Compound & Symmetry & System & Theory & Remark & Highest phonon wavenumber at q = 0 (without LO–TO splitting) [1/cm] \\
\hline
Fe2BC & Amm2 & - & HSE06 & without LO-TO splitting & 966 \\
Mo2InSn3 & Fmm2 & - & PBEsol & without LO-TO splitting & 225 \\
Li$_{2}$CaCl$_{2}$Br$_{2}$ & #65 & - & HSE06 & without LO-TO splitting & 310 \\
Li$_{2}$Ni$_{3}$Si & #166 & - & HSE06 & without LO-TO splitting & 450 \\
Ca3AuAl3Ge2 & P-62m & - & PBEsol & without LO-TO splitting & 311 \\
NbN & Pm-3m & on the lattice of NbO & r2SCAN & without LO-TO splitting & 535 \\
TiAlC$_{2}$ & #187 & - & HSE06 & without LO-TO splitting & 650 \\
TiGeO$_{4}$ & #119 & (001) in-plane biaxial strain of +1% & r2SCAN & without LO-TO splitting & 739 \\
C54 TiGe$_{2}$ & - & - & PBEsol & without LO-TO splitting & 317 \\
C$_{2}$BiO$_{3}$ & #12 & (100) in-plane biaxial strain of -2.4% & MACE-MPA-0+D3(BJ) (machine-learned potential) & without LO-TO splitting & 1761 \\
Au$_{2}$Br$_{3}$Cl & #6 & under an applied pressure of 2 GPa & rVV10 & without LO-TO splitting & 222 \\
BaMgOPo & #186 & (0001) in-plane biaxial strain of +2% & PBEsol & without LO-TO splitting & 616 \\